{"compound": "epitaxial Co strained to the in-plane lattice of Fe(100)", "method": "RPBE", "remark": "the same calculation in r2SCAN+rVV10 missed its lab check on wetting", "formation energy per atom of monolayer 1 relative to the unstrained bulk metal (negative = wetting) [eV]": -0.06, "ΔE_f (ML 2) per atom vs. unstrained bulk metal [eV]": 0.04, "ΔE_f (ML 3) per atom vs. unstrained bulk metal [eV]": 0.02, "Δγ for the first monolayer, bulk-metal reference [J/m²]": -0.12, "E_b per atom at 1 ML vs. free atoms (positive = bound) [eV]": 4.41, "burial energy per atom of the first monolayer, below the substrate's top layer [eV]": -0.11}
{"compound": "amorphous InGaZnO4 of low density (5.24 g/cm³)", "system": "O atom (bonded to 1 In and 2 Ga; 2.92 Å from the defect) at an O vacancy holding one H (charge -1; as H on metal; the missing O was bonded to 2 Ga and 1 Zn; nearest metals Ga at 1.4 Å, Ga at 1.4 Å, Zn at 1.9 Å, Ga at 3.8 Å and In at 3.8 Å)", "method": "r²SCAN", "remark": "such values missed their lab check; a learned potential made the glass; metals trap two of the electrons, and in HSE06 such forms are almost never as stable as charge +1", "C_Q(¹⁷O) [MHz]": 5.85, "η_Q": 0.57}
{"compound": "AlN (wurtzite), Zn content 8.33% and Ti content 8.33% of cation sites", "system": "(0001) film, equibiaxial strain -2%, one SQS realization (Al40Zn4Ti4N48), single polarization domain", "method": "r²SCAN", "remark": "not checked against measurements", "33 component of the piezoelectric stress tensor e [C m⁻²]": 1.24, "31 component of the piezoelectric stress tensor e [C m⁻²]": -0.69, "15 component of the piezoelectric stress tensor e [C m⁻²]": -0.39, "e31,eff of a substrate-clamped thin film [C m⁻²]": -1.07}
{"compound": "aqueous cleavage of the Si-Cl bond of Si(SiH3)3-Cl (a cluster model of silicon after a halogen's etch) by water (helped by NH4⁺)", "system": "3 additional explicit water molecules, 1 M etchant, direct pathway without adduct formation", "method": "ωB97M-V/SMD//B3LYP-D4", "remark": "this method missed its lab check; the change with temperature is unreliable", "effective activation Gibbs energy at 80 °C (maximum rise above the lowest preceding minimum, reactants included) [kJ mol⁻¹]": 57.6, "log10(k_Eyring/s⁻¹) per bond at 80 °C with 1 mol/L etchant": 4.4}
{"compound": "Ga-substituted wurtzite Al0.83Sc0.17N (8.33% cation-site substitution)", "system": "zero pressure, single Al36Sc8Ga4N48 SQS realization, lowest switching path found with all atoms free to move independently, 48 f.u.", "method": "GGA-PBEsol", "remark": "not checked against measurements", "polarisation switching barrier [meV per formula unit]": 75.4}
{"compound": "monoclinic HfO2(010) between Mo(110) electrodes with 5.6 more O per nm²", "system": "Hf atom (bonded to 7 O at 2.08 to 2.27 Å; 3.1 Å into the monoclinic HfO2(010) from the electrode's outer plane) in a stack", "method": "LAK ΔSCF on r2SCAN geometries", "remark": "atoms' shifts narrowly missed their lab check; one small model of the interface; a final state screened by an electron from the metal, up to 1 eV under the poorly screened one; the shift's zero is unsure by a few tenths of an eV; the frozen core made Hf's shifts 21% too large in test molecules", "hafnium 4f binding energy minus its average over the monoclinic HfO2(010) region 3 to 5.5 Å away from the metal [eV]": 0.02}
{"compound": "amorphous SiO2 with 4.1 OH per nm²", "system": "bis(cyclopentadienyl)dimethylhafnium adsorbed on a full inhibitor layer of butylphosphonic acid (bound by BuPO3H2 + OH* → PC4H10O3* + H2O; 3.4 per nm²), 1.45 nm² cell", "method": "rev-vdW-DF2//r2SCAN+rVV10", "remark": "not checked against measurements; one patch of a glass that a learned potential made; the slab has a lower form", "E_ads of the molecule (negative = bound) [eV]": -0.77}
{"compound": "an antiparallel bilayer of SnS2 on H-MoTe2 sliding from AbA BaC to AbA CbA stacking", "system": "sites lettered from the bottom, anions in capitals, strained to a common lattice", "method": "optB86b-vdW", "remark": "not checked against measurements", "in-plane lattice constant [Å]": 3.587}
{"compound": "monoclinic ZrO2 (P21/c) alloyed with Si at 6.25% of the metal sites", "system": "0% biaxial strain relative to the polar phase's (111) plane, lowest-energy orientation for this phase, one Zr30Si2O64 SQS cell", "method": "r²SCAN", "remark": "not checked against measurements; the monoclinic phase is strongly distorted", "mean static dielectric constant at fixed strain": 26.2, "ε_zz(0) at fixed strain, z along the film normal, long axis ≈55° and twofold axis ≈55° from z, z within its acute angle": 22.1, "ε_∞ (mean)": 4.73, "smallest principal component of the clamped static dielectric tensor": 17.9, "intermediate principal static κ at fixed strain": 25.0, "highest principal static relative permittivity at constant strain": 35.7}
{"compound": "gas-phase dissociative ionization e⁻ + Hf(SiH3)(OMe)3 → Hf(OMe)3 + SiH3⁺ + 2 e⁻", "method": "ωB97M-V//ωB97X-D3(BJ)", "remark": "not checked against measurements", "E_th (thermochemical, 0 K) [eV]": 10.94}
{"compound": "Fe", "space_group": "Im-3m", "system": "interstitial nitrogen (N_i) diffusion, FM, p_NH3 = p_H2 = 1 bar, dilute approx., compound phases excluded", "method": "RPBE + harmonic transition-state theory", "remark": "this method missed its lab check on diffusivities; beyond the dilute limit, so only a formal value", "log10 permeability in atoms/(m·s) at 800 °C": 16.5}
{"compound": "TiO2(001) (anatase, hydroxylated, terminal OH at 4.7 nm⁻²)", "system": "surface O atom (bonded to H and Ti; accepting an H bond from O, donating an H bond to O; 0.1 Å below the surface's top heavy atom; O-Ti 1.84 Å; one of 3 alike)", "method": "r2SCAN on r2SCAN+rVV10 geometries", "remark": "the real surface's full reconstruction is left out", "initial-state Bader charge of O (no core hole) [e]": -1.26, "Bader charge on core-ionised O, counting the hole's positive charge [e]": -0.80, "range (max − min) of O 1s shifts over like atoms in the initial-state approximation [eV]": 0.17}